{"formula": "LaTlSeTe", "sg": "R3m", "case": "(11-20) surface plane, 11.2-Å-thick slab", "xc": "HSE06", "average nearest-neighbor distance ⟨dNN⟩ [Å]": 3.036, "film thickness (nucleus to nucleus) [Å]": 9.279, "minimum atomic pair distance r_min [Å]": 2.810}
{"formula": "Zr8Au", "sg": "I4/mmm", "case": "(100) surface plane, 4.8-Å-thick slab", "xc": "r²SCAN", "average nearest-neighbor distance ⟨dNN⟩ [Å]": 2.955, "film thickness (nucleus to nucleus) [Å]": 3.066, "minimum atomic pair distance r_min [Å]": 2.831}
{"formula": "CaMnRhP2", "sg": "I-4m2", "case": "(100) surface plane, 7.9-Å-thick slab", "xc": "PBEsol", "remark": "doubtful", "average nearest-neighbor distance ⟨dNN⟩ [Å]": 2.409, "film thickness (nucleus to nucleus) [Å]": 6.107, "minimum atomic pair distance r_min [Å]": 2.231}
{"formula": "Zr2Al3", "sg": "P4/m", "case": "(110) surface plane, 14.0-Å-thick slab", "xc": "r²SCAN", "average nearest-neighbor distance ⟨dNN⟩ [Å]": 2.839, "film thickness (nucleus to nucleus) [Å]": 12.99, "minimum atomic pair distance r_min [Å]": 2.724}
{"formula": "SrPd2InSn", "sg": "P4/nmm", "case": "(100) surface, 9.3 Å film", "xc": "PBEsol", "average nearest-neighbor distance ⟨dNN⟩ [Å]": 2.739, "film thickness (nucleus to nucleus) [Å]": 7.755, "minimum atomic pair distance r_min [Å]": 2.636}
{"formula": "Co4Pt5Zn", "sg": "P4/mmm", "case": "(110) surface, 7.6 Å film", "xc": "r²SCAN", "average nearest-neighbor distance ⟨dNN⟩ [Å]": 2.603, "film thickness (nucleus to nucleus) [Å]": 6.337, "minimum atomic pair distance r_min [Å]": 2.583}
{"formula": "MgBe2S3", "sg": "Cc", "case": "(010) surface plane, 10.9-Å-thick slab", "xc": "HSE06", "average nearest-neighbor distance ⟨dNN⟩ [Å]": 2.120, "film thickness (nucleus to nucleus) [Å]": 9.282, "minimum atomic pair distance r_min [Å]": 1.998}
{"formula": "Pd3As2", "sg": "Ibam", "case": "(010) surface plane, 10.2-Å-thick slab", "xc": "r²SCAN", "average nearest-neighbor distance ⟨dNN⟩ [Å]": 2.447, "film thickness (nucleus to nucleus) [Å]": 8.029, "minimum atomic pair distance r_min [Å]": 2.401}